| Crystal | Symmetry | System | Theory | Remark | Result |
|---|---|---|---|---|---|
| tetragonal PbSnO₂ (lead tin oxide) | P4/nmm, no. 129 | two-dimensional structure, 4L | PBE0@PBE | - | calculated Eg^dir 2.894 eV |
| monoclinic ordered In₀.₂₅Ga₀.₇₅P₀.₂₅As₀.₇₅ | Pm, no. 6 | - | PBEsol | - | unit-cell parameter a 5.718 Å; lattice parameter b 4.025 Å; c-axis lattice parameter 8.084 Å |
| D019 Fe₃Ga | - | (0001) surface, 8.2 Å thick layer | r2SCAN | - | density of states N(E) averaged over approximately EF ± 0.2 eV 0.721 states/eV per atom; spin polarization ratio near the Fermi energy -45.79 %; largest on-site spin moment 2.753 μB |
| ordered Hf₀.₅Zr₀.₅S₁.₅Se₀.₅ | - | P-on-S substitution (site 1 of 3) in a sheet, 16.7% P doping | r2SCAN | - | workfunction 6.45 eV |
| orthorhombic intermetallic BaSrBi | Imm2, no. 44 | (0 1 0) surface, 5.3 Å thick layer | PBEsol | - | workfunction 2.06 eV |
| orthorhombic MgZr₂O₅ (magnesium zirconium oxide) | Cmcm, no. 63 | (0 0 1) surface, 5.2 Å thick layer | SevenNet-l3i5 (machine-learned potential) | - | surface energy σ 1.44 J/m^2 |
| monoclinic ordered Sn₀.₁₂₅Si₀.₈₇₅C | Pm, no. 6 | neutral Si vacancy (site 1 of 7), supercell size: 32 atoms | r2SCAN | - | mean outward relaxation of the nearest neighbours around the defect 0.232 Å; maximum change in position of a host atom 0.307 Å |
| trigonal InAlNSb | P3m1, no. 156 | (112̄0) surface, 5.8 Å thick layer | r2SCAN | doubtful: the gap is so narrow that the bands may be crossed or inverted | calculated Eg^dir 0.470 eV |
| zincblende Si₀.₅Ge₀.₅ | F4̄3m, no. 216 | (1 1 0) surface, 5.9 Å layer with hydrogen surface passivation | PBEsol | - | calculated Eg^dir 1.439 eV |
| monoclinic ordered ZnSe₀.₅Te₀.₅ | Cm, no. 8 | neutral O interstitial defect, (112̄0) biaxial strain ε = -1.5%, 32-atom cell, relative to the pure elements | PBE | doubtful: it includes the strain energy of another functional's geometry | ΔEf 0.29 eV |
| α-quartz BeF₂ | - | - | PBE | - | calculated VBM–CBM gap 8.23 eV |
| cinnabar-type HgO | - | neutral H interstitial defect, 24-atom supercell, O-rich conditions | MACE-MPA-0 (machine-learned potential) | doubtful: it includes the strain energy of another functional's geometry | ΔEf -0.39 eV |
| tetragonal CaZnBiF (calcium zinc bismuth fluoride) | P4/nmm, no. 129 | (1 0 0) surface, 8.4 Å thick layer | r2SCAN | - | CBM depth below vacuum 2.44 eV |
| β-Si₃N₄ | P6₃/m, no. 176 | (0001) surface, 5.8 Å thick layer | PBE | - | ionisation energy 5.96 eV |
| orthorhombic ScVB₂ (scandium vanadium boride) | Pmn2₁, no. 31 | (1 0 0) surface, 6.1 Å thick layer | PBEsol | - | surface energy σ 2.79 J/m^2 |
| orthorhombic intermetallic IrNi₂Au | Pmmm, no. 47 | (1 1 0) surface, 4.3 Å thick layer | LDA | - | net spin moment 0.45 μB per atom |
| monoclinic CoPtGeSi | P2₁, no. 4 | (0 0 1) surface, 5.5 Å thick layer | revPBE | - | density of states N(E) averaged over approximately EF ± 0.2 eV 0.571 states/eV per atom |
| trigonal ordered Ge₀.₇₅Sn₀.₂₅ | P3m1, no. 156 | (112̄0) surface, 6.2 Å layer with hydrogen surface passivation | WC | doubtful: it includes the strain energy of another functional's geometry | surface energy γ relative to the bulk crystal and gas-phase H₂ 0.247 J/m^2 |
| monoclinic FePtSi₂ (iron platinum silicide) | P2₁, no. 4 | (0 0 1) surface, 14.1 Å thick layer | WC | doubtful: it includes the strain energy of another functional's geometry | surface energy σ 1.99 J/m^2 |
| WP | P-6m2 | (11-20) surface, 9.6 Å film | LDA | - | density of states N(E) averaged over approximately EF ± 0.2 eV 0.736 states/eV per atom |
| HfZrO4 | I41/a | - | PBE | doubtful: it includes the strain energy of another functional's geometry | formation energy -3.48 eV/atom |
| monoclinic ordered Sn₀.₅Ge₁.₅SiN₄ | C2, no. 5 | neutral Ge vacancy (site 1 of 2), 28-site supercell, all Δμ = 0 relative to the elemental phases | SevenNet-l3i5 (machine-learned potential) | - | ΔEf 8.02 eV |
| KAgSb2S4 | C2 | (100) surface, 17.1 Å film | PBE+D4 | - | ionisation energy 5.00 eV |
| trigonal In₄ScAlAs₅N | P3m1, no. 156 | - | r2SCAN | - | V/N 25.2 Å3/atom |
| TiAl2 | Cmmm | neutral Al vacancy (site 1 of 3), 36-atom cell, Ti-rich | PET-OMat-S (machine-learned potential) | - | ΔEf 0.98 eV |
| rhombohedral Mo₆SbS₈ | R3̄, no. 148 | - | r2SCAN | doubtful | density of states N(E) averaged over approximately EF ± 0.4 eV 0.356 states/eV per atom |
| monoclinic ordered Cd₀.₅Zn₀.₅Cl₂ | C2/m, no. 12 | - | PBE+D3(BJ) | - | compression modulus 24 GPa |
| β-WB | Cmcm | (001) surface, 7.8 Å film | PBE | - | surface energy σ 3.44 J/m^2 |
| W2Ge3 | I4/mmm | neutral Ge vacancy (14-fold site), 25-atom cell, Ge-rich | SCAN | doubtful: it includes the strain energy of another functional's geometry | ΔEf 1.67 eV |
| trigonal ScGe₂GaTe₅ | P3m1, no. 156 | - | rVV10 | - | calculated VBM–CBM gap 0.00 eV |
| cubic CuGeAs | F4̄3m, no. 216 | - | r2SCAN | - | density of states N(E) averaged over approximately EF ± 0.4 eV 0.220 states/eV per atom |
| orthorhombic ordered Mg₀.₈Zn₀.₂O | Immm, no. 71 | (0 1 0) surface, 8.4 Å thick layer | HSE06@PBE | - | calculated VBM–CBM gap 4.50 eV |